We ran DFT (r2SCAN) on the (100) surface of CaAl2Te4 [P4/nbm] (12.0 Å film) and found that its γ$_{surf}$ is 0.17 J m⁻².

We ran BEEF-vdW on Ba$_{3}$Hf$_{2}$Se$_{8}$Sr [Pm] (remark: doubtful: it includes the strain energy of another functional's geometry) and found that its E$_{f}$ is -1.76 eV per atom.

We ran PET-OMat-S (machine-learned potential) on the Ga$_{\mathrm{Si}}$ defect in KLaSe$_{4}$Si [P2$_{1}$] (sublattice concentration 1/4) and found that its energy of substitution is 0.58 eV.

When a (100)-oriented surface of In$_{6}$Mg$_{2}$Sr [Immm] (film 6.7 angstroms in thickness) is calculated with r2SCAN+SOC (remark: doubtful: the cells may differ in a second way, such as a distortion that only some of them made, so their differences needn't come from the stated change), the electron work function is 3.63 eV.

When a (110) film of WCu4Al3 (about 8 Å thick) is calculated with DFT-PBEsol, the electron work function is 4.48 eV.

We ran vdW-DF3-opt1 on a (100)-oriented surface of GaPd$_{2}$Sc$_{2}$ [Immm] (film 8.5 angstroms in thickness) and found that its computed E$_{g}$ is 0.00 eV.

We ran DFT-PBEsol on Cu$_{3}$Ge$_{2}$Sc$_{3}$Si [P$\bar{6}$2m] and found that its volume per atom is 15.5 Å³/atom.

When Nb4PdPt3Ge4 [Pm] is calculated with DFT (r2SCAN), the volume per atom is 16.0 Å³/atom.

When a (010)-oriented surface of Br$_{2}$O$_{2}$Pb$_{4}$S [C2/m] (film 8.1 angstroms in thickness) is calculated with SevenNet-0 (machine-learned potential), the γ$_{surf}$ is 0.23 J m⁻².

When a (001)-oriented surface of BaS$_{4}$Ti [C2/c] (film 13.9 angstroms in thickness) is calculated with r2SCAN+D3(BJ), the electron affinity (EA) is 3.87 eV.

We ran optB88-vdW on ditantalum silicide [I4/mcm] and found that its density of states within about 0.4 eV of the Fermi energy is 0.601 states/eV per atom.

We ran PET-OMat-S+D3(BJ) (machine-learned potential) on BaBi$_{2}$O$_{4}$ [C2/m] and found that its volume per atom is 19.3 Å³/atom.

When the neutral Vac$_{\mathrm{Mg}}$ defect in Ag$_{2}$AsMgS$_{4}$ [I$\bar{4}$] (32-atom simulation cell) is calculated with DFT (r2SCAN), the density of states within about 0.4 eV of the Fermi energy is 0.281 states/eV per atom.

When a neutral Al-on-La antisite in La2Cu4AlSn3 [P-4m2] (30-atom cell) is calculated with HISS, the density of states within about 0.4 eV of the Fermi energy is 0.290 states/eV per atom.

When NbO$_{8}$TiW$_{2}$ [Imm2] is calculated with MACE-MPA-0 (machine-learned potential) (remark: doubtful: it relaxed to a cell whose proportions differ from the given one's by over 8%; without LO-TO splitting), the highest optical phonon frequency at Γ is 552 cm-1.

When Si$_{4}$Ti$_{3}$Zr$_{2}$ [P2$_{1}$/c] is calculated with TM (remark: doubtful: it includes the strain energy of another functional's geometry), the E$_{f}$ is -1.06 eV per atom.